1. Ga2In2STe5 [Cm], neutral S(Te) defect (next to 1 Ga and 2 In), 30-atom cell: LC-ωPBE (remark: doubtful) theoretical largest eigenvalue gap in the neighborhood of the Fermi level 5.351 eV, theoretical energy separation between the highest filled and lowest empty states 5.351 eV
2. B2FeMo2 [P4/mbm]: DFT (PBEsol) lattice parameter a 5.703 Å, c-axis lattice parameter 3.137 Å [measured: a = 5.782, c = 3.148 Å (Si2U3 type)]
3. CrTi2 [I4/mmm]: DFT (PBEsol) cell volume per atom 14.6 Å^3/atom
4. Cl6IrNaRb2 [P-3m1]: PET-OMAD-S+D3(BJ) (machine-learned potential) polycrystalline shear modulus in the Voigt-Reuss-Hill approximation 6.30 GPa, polycrystalline Young's modulus (Hill) 16.35 GPa, c11 38.97 GPa, c12 11.39 GPa, c13 2.82 GPa, c33 19.16 GPa
5. In3Pd12W [P4/mmm], neutral In(Pd) defect (site 1 of 5), 32-atom cell: rev-vdW-DF2 electronic density of states near the Fermi level (within about 0.4 eV) 0.549 states/eV per atom
6. Cd5SSe4 [I4/m]: DFT (PBEsol) theoretical band gap Eg 0.00 eV
7. CaAl4 [I4/mmm], La substituting for Ca, 1 in 9: hybrid DFT (HSE06) substitution energy E_sub -0.97 eV
8. Ag2Au3In2 [P-1]: DFT (PBEsol) (remark: doubtful: it relaxed to a cell whose proportions differ from the given one's by over 8%) electronic density of states near the Fermi level (within about 0.2 eV) 0.317 states/eV per atom, polycrystalline shear modulus in the Voigt-Reuss-Hill approximation 18.01 GPa, polycrystalline Young's modulus (Hill) 51.38 GPa, Hill-averaged Poisson ratio 0.426, longitudinal sound speed in the polycrystalline material 3.207 km/s, polycrystalline shear wave velocity 1.151 km/s
9. Ba4Fe3O12Pb [Im-3m], Ca(Ba) defect, 1 in 8: DFT (r2SCAN) lattice parameter a 8.017 Å, mean distance between the dopant and its 12 nearest neighbours 2.767 Å, change in cell volume per atom -1.401 %
10. Ge2W [I4/mmm], (101)-oriented surface, 15.3 Å film: HSEsol theoretical band gap Eg 0.00 eV
11. Sr2Pd3 [C2/c], Ba substituting for Sr, 1 in 12: DFT (r2SCAN) electronic density of states near the Fermi level (within about 0.4 eV) 0.281 states/eV per atom
12. Mg3O8V2 [R-3m], (0001)-oriented surface, 9.1 Å film: TASK IP 7.07 eV
13. Sc3Sn2Zn4 [P-62m]: PBEsol+SOC (remark: doubtful: it includes the strain energy of another functional's geometry) formation energy per atom -0.47 eV per atom
14. Hf2N4Sc3 [C2/m], (001)-oriented surface, 6.7 Å film: HISS (remark: doubtful: it includes the strain energy of another functional's geometry) γ_surf 2.19 J/m2
15. Au7Ga2Zn2 [Imm2], (010)-oriented surface, 18.5 Å film: BEEF-vdW E_vac − EF 4.87 eV
16. GaO5SrTa [C2/c]: HSE06+BSE Eb (lowest direct exciton) 0.717 eV, optical reflectivity at a wavelength of 589 nm 12.37 %, optical constant n at 589 nm 2.085
17. Ca3PdZn8 [C2/m], Na(Ca) defect (16-fold site), 1 in 9: hybrid DFT (HSE06) substitution energy E_sub 0.71 eV
18. BiCuSn [F-43m], Sb(Sn) defect, 1 in 8: MACE-MPA-0+D3(BJ) (machine-learned potential) substitution energy E_sub 0.16 eV
19. Ca2InRh4Sb3 [P-4m2], neutral V(Rh) defect (site 2 of 3), 30-atom cell: DFT (r2SCAN) electronic density of states near the Fermi level (within about 0.4 eV) 0.560 states/eV per atom
20. CoRh [P4/mmm], (110)-oriented surface, 9.2 Å film: WC electronic density of states near the Fermi level (within about 0.2 eV) 1.800 states/eV per atom, spin polarization ratio near the Fermi energy -30.82 %, highest spin moment of any atom 1.943 Bohr magnetons
21. wurtz-stannite Cu2HgSe4Si, Fe(Si) defect, 1 in 4: DFT (PBEsol) theoretical energy separation between the highest filled and lowest empty states 0.000 eV
22. La4IrPdTe2 [P2/m], neutral C interstitial, 32-atom cell, from the pure elements: PET-OMat-S (machine-learned potential) E_f 1.71 eV
23. half-Heusler RuSbZr: DFT (r2SCAN) theoretical band gap Eg 0.00 eV
24. NbW8 [I4/mmm], (100)-oriented surface, 19.0 Å film: r2SCAN+SOC electronic density of states near the Fermi level (within about 0.2 eV) 0.544 states/eV per atom
25. Hf5TiRh4 [P4/mmm], (110) surface, 9.2 Å film: hybrid DFT (HSE06) E_vac − EF 4.03 eV
26. AlNbO7Sc2 [Cm], (010)-oriented surface, 13.3 Å film: DFT (PBEsol) γ_surf 1.24 J/m2
27. RuTiZn [I4mm], neutral V(Ru) defect, 27-atom cell: ωB97X theoretical largest eigenvalue gap in the neighborhood of the Fermi level 4.067 eV, theoretical energy separation between the highest filled and lowest empty states 4.067 eV
28. CrLiSe2 [R-3m]: HISS harmonic average of the effective mass of holes over crystal directions 0.508 m_e, highest spin moment of any atom 3.191 Bohr magnetons
29. InMg5 [C2/m], Al(Mg) defect (site 3 of 3), 1 in 45: mBEEF (remark: doubtful: it includes the strain energy of another functional's geometry) substitution energy E_sub 0.16 eV
30. NbNiSi [P4/nmm], (100)-oriented surface, 3.5 Å film: DFT (LDA) electronic density of states near the Fermi level (within about 0.2 eV) 0.873 states/eV per atom
31. Sr2NiAuN [P4/mmm], neutral H interstitial, 30-atom cell, from the pure elements: hybrid DFT (HSE06) (remark: doubtful: it includes the strain energy of another functional's geometry) E_f 0.13 eV
32. Ca2Cu3ZnGa4 [P-4m2], neutral Ga-on-Cu antisite (5-fold site), 30-atom cell, from the pure elements: MACE-MPA-0 (machine-learned potential) E_f -0.23 eV